DFT results

cubic Ca₆ZrSe₈ (space group Fm3̄m, No. 225) | PET-OMAD-S (machine-learned potential) | formation energy per atom -1.90 eV per atom
trigonal LaAgCdSb₂ (space group P3m1, No. 156), sheared by +1.5% between the [112̄0] and [11̄00] axes | DD-r2SCANH | calculated min. direct gap 1.036 eV
SrGeTeO6 (space group P312), on the lattice of SrSnTeO6 | B3LYP | calculated E_g 4.23 eV
monoclinic RbK₃N₄F₂ (space group Cm, No. 8) | PET-MAD-S 1.6 (machine-learned potential) | highest Gamma-point phonon wavenumber of the calculated cell 1947 cm⁻¹ | formation energy referenced to the C2/m phases of K₂N₂F and Rb₂N₂F 2.591 meV atom⁻¹
cubic Ba₄PoTe₃ (space group Pm3̄m, No. 221), biaxially strained by +0.8% in the (001) plane | r2SCAN meta-GGA | mean atomic volume 45.3 Å³ per atom
monoclinic AcInS₂ (space group P2₁/m, No. 11) | HSE06 hybrid DFT | calculated E_g 2.10 eV
tetragonal BaAg₂As₂ (space group P4/mmm, No. 123) | HSE06 hybrid DFT (remark: without LO-TO splitting) | highest optical phonon frequency at Γ 151 cm⁻¹
orthorhombic Hf₄N (space group Cmmm, No. 65) | MACE-MPA-0 (machine-learned potential) (remark: without LO-TO splitting) | highest optical phonon frequency at Γ 473 cm⁻¹